{"compound": "Cd4MgS3TeSe", "space_group": "Cm", "method": "r2SCAN meta-GGA", "Cd4MgS3Te2–Cd4MgS3Se2 mixing energy (Cm endmembers as reference) [meV/atom]": 6.784}